{"compound": "reduced-density amorphous InGaZnO4 (ρ = 5.24 g cm⁻³)", "system": "O atom (bonded to 2 In, 1 Ga and 1 Zn; to 1 In, 1 Ga and 1 Zn without the defect; 3.39 Å from the defect) at interstitial H (charge -1; as a hydroxyl; nearest metals Zn at 2.4 Å, Zn at 2.4 Å, Ga at 2.6 Å, In at 2.9 Å and In at 3.5 Å)", "method": "r2SCAN meta-GGA", "remark": "such values missed their lab check; a learned potential made the glass; it may ionize in a larger cell; metals trap two of the electrons, and in HSE06 such forms are almost never as stable as charge +1; the sign means little, as η is near 1", "oxygen-17 quadrupolar coupling C_Q [MHz]": -2.44, "electric field gradient asymmetry parameter": 0.90}
{"compound": "a-In–Ga–Zn–O with cation ratio In:Ga:Zn = 5:1:3", "system": "In atom (bonded to 6 O at 2.13 to 2.38 Å), defect-free, quenched sample 1", "method": "r2SCAN meta-GGA", "remark": "such values missed their lab check, which had only other elements; a learned potential made the glass", "¹¹⁵In NMR quadrupolar coupling parameter C_Q [MHz]": 189, "electric field gradient asymmetry parameter": 0.32}
{"compound": "non-crystalline HfO2 carrying 6.7 OH per nm² of surface", "system": "C atom (bonded to 3 H and O) of intact adsorbed MeOH, coverage 0.84 per nm²", "method": "HSE06 ΔSCF on r2SCAN+rVV10 geometries", "remark": "not checked against measurements; one small patch, and a learned potential made the glass", "C 1s binding energy shift relative to C bonded to 3 H and O in gas-phase methanol [eV]": -1.21}
{"compound": "isolated Mo adatom on Cu(100) with 25% Ir in the top layer", "method": "GGA-PBEsol", "remark": "not checked against measurements; the adatom is metastable, as it's lower once it enters or rearranges the surface; functionals disagree on its spin; the added element's arrangement is assumed", "lowest hopping diffusion barrier [eV]": 0.949, "energy barrier for the exchange mechanism with a surface atom [eV]": 0.442}
{"compound": "wurtzite GaN", "space_group": "P63mc", "system": "interstitial O", "method": "r2SCAN meta-GGA", "Q_Bader(O), q = +1 [e]": -0.86, "Q_Bader(O), q = 0 [e]": -0.95, "Q_Bader(O), q = -2 [e]": -1.40}
{"compound": "gas-phase dissociation IrMeF⁻ (rearranged) → IrMe⁻ + F", "method": "ωB97M-V//ωB97X-D3(BJ)", "remark": "not checked against measurements; unsure, as CCSD(T) disagrees; includes a large, rough spin-orbit shift; a ground state's spin is unsure", "energy change on dissociation at 0 K [eV]": 5.17}
{"compound": "the product complex of the gas-phase reaction Hf(CH3CH(CH3)O)4 + SiH3OH → Hf(CH3CH(CH3)O)3(OSiH3) + CH3CH(CH3)OH", "system": "singlet; second reactant: a molecular model of a lone silanol, in its smallest model; surface modeled: silica", "method": "PW6B95-D3(BJ)//ωB97X-D3(BJ)", "remark": "not checked against measurements", "enthalpy at 298 K with respect to the infinitely separated reactants [kJ mol⁻¹]": -85.4}
{"compound": "single Co adatom on one pseudomorphic layer of Ag grown on Ru(0001)", "method": "r2SCAN+rVV10", "remark": "this method missed its lab check on metal adatoms; the added element's arrangement is assumed", "Ead, free-atom reference (negative for exothermic adsorption) [eV]": -2.703}